First-principles data

Compound	System	Theory	Remark	Trap depth Ec − Et (0/2-) [eV]
interstitial O in amorphous InGaZnO4 of low density (5.53 g/cm³)	at a site where it rests at charge 0 as a peroxide ion, with O bonded to In at 2.29 Å, In at 2.29 Å, and O bonded to In at 2.12 Å, In at 2.22 Å, In at 2.31 Å	r2SCAN	a learned potential made the glass; not checked against measurements, and a related check on crystals missed; the RPA puts such levels lower in energy; one site in one model	1.00